| Formula | Symmetry | System | Theory | Remark | Result |
|---|---|---|---|---|---|
| rhombohedral ScZnAlO4 | R3m, #160 | (0001) biaxial strain, ε = -2% | GGA-PBEsol | - | energy relative to the unstrained structure 8.881 meV per atom; mean in-plane normal stress in the tension-positive convention -6.853 GPa |
| orthorhombic lithium orthozirconate | Cmcm, #63 | - | GGA-PBEsol | - | reciprocal of the direction-averaged inverse hole effective mass 2.148 m_0 |
| tetragonal Sr2HfPbO6 | P4/mmm, #123 | - | TPSS | doubtful: it includes the strain energy of another functional's geometry | E_form -2.54 eV atom⁻¹ |
| rhombohedral IrCo | R-3m, #166 | (0001) biaxial strain, ε = -0.8% | WC | - | DOS within ~0.4 eV of E_F 1.272 states/eV per atom; maximum atom-resolved spin moment 1.413 Bohr magnetons |
| hexagonal dimanganese phosphide | P-62m, #189 | NM calculation | GGA-PBEsol | doubtful: the average over energy may be far from the value at the Fermi level itself, and can even change the other way | DOS within ~0.2 eV of E_F 1.060 states/eV per atom |
| triclinic TaNbW2S8 | P1, #1 | (100) biaxial strain, ε = -2% | r2SCAN+D3(BJ) | doubtful: the average over energy may be far from the value at the Fermi level itself, and can even change the other way | DOS within ~0.4 eV of E_F 0.392 states/eV per atom |
| CdPb5O6 | - | sheet, at the lattice parameters of CdSn5O6 | GGA-PBEsol | - | calculated E_g^dir 2.132 eV |
| tetragonal EuPd2Ge2 | P4/nmm, #129 | (110) biaxial strain, ε = +1.5% | GGA-PBE | doubtful | DOS within ~0.2 eV of E_F 1.097 states/eV per atom; spin polarization near the Fermi level 54.66 % |
| orthorhombic Ru3Ni | Immm, #71 | - | GGA-PBE | - | DOS within ~0.2 eV of E_F 1.110 states/eV per atom; average Fermi velocity 3.466 10⁵ m/s |
| trigonal TiSnSi2O8 | P3, #143 | - | rigid-ion Morse (force field) | - | atomic volume 19.5 Å³/atom |
| cubic NaSrIn3P4 | P-43m, #215 | +3% biaxial (001) strain at constant perpendicular cell length | DFT-LDA | - | calculated band gap 0.00 eV |
| monoclinic GeSiN2O | Cm, #8 | -1% axial strain in the [100] direction | GGA-PBE | - | energy relative to the unstrained structure 0.830 meV per atom; uniaxial normal stress (compression negative) -1.804 GPa |
| cubic cadmium pyrotantalate | Fd-3m, #227 | (110) biaxial strain, ε = +3% | GGA-PBEsol | - | theoretical density 7.956 g/cc; nearest-neighbor distance averaged over all atoms 2.056 angstrom; shortest bond length from O to its first coordination sphere 1.941 angstrom; largest O–ligand distance in the first coordination shell 2.315 angstrom; perpendicular strain ε_⊥ along the (110) normal -2.068 % |
| ZnCd5Te6 | P31m | - | PET-OMAD-S (machine-learned potential) | - | E_form -0.38 eV atom⁻¹ |
| cadmium iodide | - | sheet | r²SCAN | - | VBM depth below vacuum 6.70 eV |
| ZrNbCN | P4mm | +1.5% biaxial strain in the (001) plane | GGA-PBE | - | DOS within ~0.4 eV of E_F 0.396 states/eV per atom; energy relative to the unstrained structure 10.17 meV per atom; mean in-plane normal stress in the tension-positive convention 8.997 GPa |